Calculated properties

With r²SCAN, we obtain for Lu2Mo2C3 (C2/m) a mean Bader charge (Lu) of 1.69 e, a mean Bader charge (Mo) of 0.90 e and a mean Bader charge (C) of -1.73 e. With r²SCAN, we obtain for Ba20Ga5Ir7O44 (Pm) an electron mass (along b) of 42 m_e.